Calculated properties

[PBEsol ΔSCF on r²SCAN+rVV10 geometries] bare β-Si3N4(0001), C atom (bonded to 2 H, N and C; C-N 1.46 Å, C-C 1.53 Å; one of 3 alike) of intact adsorbed Hf(NEtMe)4, coverage 0.67 per nm² (remark: its lab check passed, but had no case like this; the surface is metastable, as it has a lower form; partly dissociated, with a bond stretched by over 18%): BE(C 1s) relative to E_vac of the surface prior to adsorption (single-line experimental calibration) = 291.29 eV
[PBEsol ΔSCF on r²SCAN+rVV10 geometries] a-SiO₂ with F coverage of 4.1 nm⁻², C atom (bonded to H, C and N; one of 2 alike) of intact adsorbed 1,3-dimethylimidazol-2-ylidene, coverage 0.69 per nm² (remark: its lab check passed, but had no case like this; one small patch, and a learned potential made the glass; the surface is metastable, as it has a lower form): BE(C 1s) relative to E_vac of the surface prior to adsorption (single-line experimental calibration) = 292.01 eV
[RPBE ΔSCF on r²SCAN+rVV10 geometries] H-covered Ru(0001) (θ = 1 ML, fcc sites), C atom (in a molecule with no bond to the surface; bonded to H and 2 C; one of 5 alike) of intact adsorbed PhSH, coverage 0.99 per nm² (remark: its lab check passed, but had no case like this; a charge-transfer final state, so the main line may lie higher): C 1s binding energy (referenced to the Fermi level, calibrated to one measured line) = 284.23 eV
[HSE06 ΔSCF on r²SCAN+rVV10 geometries] unpassivated Si(111) surface in the 2×2 adatom–rest-atom structure, C atom (bonded to 2 C and O) of intact adsorbed acetylacetone (enol), coverage 0.65 per nm² (remark: the real surface's full reconstruction is left out; at best metastable, as a reacted form is lower; less sure, as electrons probably drifted into a level that the hole pulls down): BE(C 1s) relative to E_vac of the surface prior to adsorption (single-line experimental calibration) = 290.75 eV
[r²SCAN ΔSCF on r²SCAN+rVV10 geometries] pristine cobalt (0001) substrate, C atom (bonded to 4 C) of intact adsorbed tBuCOOH, coverage 1.19 per nm² (remark: its lab check passed, but had no case like this; the hole is probably overscreened in this small cell; a charge-transfer final state, so the main line may lie higher): C 1s binding energy (referenced to the Fermi level, calibrated to one measured line) = 286.07 eV
[PBEsol ΔSCF on r²SCAN+rVV10 geometries] bare Ta(110), C atom (in C6H18N3Si; bonded to 3 H and N; 3.9 Å above the adsorbate-free surface's top heavy atom) of reacted SiH(NMe2)3 (split into C6H18N3Si (on Ta) and H (on Ta)), coverage 0.81 per nm² (remark: its lab check passed, but had no case like this; other products may be lower): C 1s binding energy (referenced to the Fermi level, calibrated to one measured line) = 285.62 eV
[r²SCAN ΔSCF on r²SCAN+rVV10 geometries] pristine rhodium (111) substrate, C atom (in C5H7O2; bonded to 3 H and C; one of 2 alike) of the adsorbed product of the step Cu(acac)2 → Cu(acac)* + acac*, coverage 1.01 per nm² (remark: its lab check passed, but had no case like this; the product may have lower forms): C 1s binding energy (referenced to the Fermi level, calibrated to one measured line) = 284.04 eV
[r²SCAN ΔSCF on r²SCAN+rVV10 geometries] bare Cu(100), C atom (bonded to 3 H and C) of intact adsorbed acetic acid, coverage 0.99 per nm² (remark: the hole is probably overscreened in this small cell; a charge-transfer final state, so the main line may lie higher): C 1s binding energy (referenced to the Fermi level, calibrated to one measured line) = 286.36 eV
[r²SCAN ΔSCF on r²SCAN+rVV10 geometries] TiN(111), with a full layer of NH in the places of the next N, C atom (in C6H18N3Zr; bonded to 3 H and N; one of 6 alike) of the adsorbed product of the step N-H* + Zr(NMe2)4 → N-Zr(NMe2)3* + HNMe2, coverage 1.08 per nm² (remark: its lab check passed, but had no case like this; an idealized termination; the product may have lower forms; the hole is probably overscreened in this small cell): C 1s binding energy (referenced to the Fermi level, calibrated to one measured line) = 286.15 eV
[HSE06 ΔSCF on r²SCAN+rVV10 geometries] pristine rutile SnO₂(110), C atom (in C3H9Si; bonded to 3 H and Si; C-Si 1.85 Å; one of 2 alike) of reacted SiMe3Cl (split into C3H9Si (on O) and Cl (on Sn)), coverage 0.78 per nm² (remark: its lab check passed, but had no case like this; other products may be lower): BE(C 1s) relative to E_vac of the surface prior to adsorption (single-line experimental calibration) = 289.56 eV
[RPBE ΔSCF on r²SCAN+rVV10 geometries] bare NiSi(010), in the setting Pnma, whose b is the shortest axis, C atom (bonded to 3 H and N; one of 4 alike) of intact adsorbed W(NtBu)2(NMe2)2, coverage 0.44 per nm² (remark: its lab check passed, but had no case like this; the thin slab distorts; the surface is metastable, as it has a lower form; partly dissociated, with a bond stretched by over 18%): C 1s binding energy (referenced to the Fermi level, calibrated to one measured line) = 285.47 eV
[RPBE ΔSCF on r²SCAN+rVV10 geometries] pristine titanium (0001) substrate, C atom (in C5H14NSi; bonded to 2 H and N, and to 3 Ti of the surface) of reacted SiMe3(NMe2) (split into C5H14NSi (on Ti) and H (on Ti)), coverage 0.84 per nm² (remark: its lab check passed, but had no case like this; other products may be lower): C 1s binding energy (referenced to the Fermi level, calibrated to one measured line) = 285.08 eV